DFT results

MFM capacitor at V = 0 (film: Pca21 Hf$_{0.5}$Zr$_{0.5}$O$_2$ (111), both electrodes: Ru (0001)), 6 cation planes thick, ordered alloy, hcp Ru strained to fit the film, abrupt single-domain model, polarization counted from cubic fluorite, with 1/2 F added for each outermost cation at its top interface, polarized toward the top interface, at the interface that the polarization points away from by r2SCAN+rVV10 (remark: not checked against measurements) -> N$_{contacts}$/A for Hf(film)–Ru(electrode) 15.5 per nm², minimum Hf(film)–Ru(electrode) interatomic distance d$_{min}$ 3.01 Å, average length of interfacial contacts between Hf atoms of the film and Ru atoms of the electrode 3.43 Å